Computed values

- K3YI6 (space group No. 148): DFT (PBEsol) energy of formation -1.6 eV/atom
- Sc2CoAg (space group No. 123), under 3 GPa pressure: r2SCAN meta-GGA lattice constant a 3.185 Å, lattice constant c 6.800 Å, density 6.180 g/cm³, mean distance to the nearest neighbour 2.767 Å, shortest distance from Co to its first shell of neighbours 2.708 Å, longest distance from Co to its first shell of neighbours 2.708 Å